First-principles data

EAM (force field) predicts that PtAg₃ [C2/m] has a B0 of 139 GPa.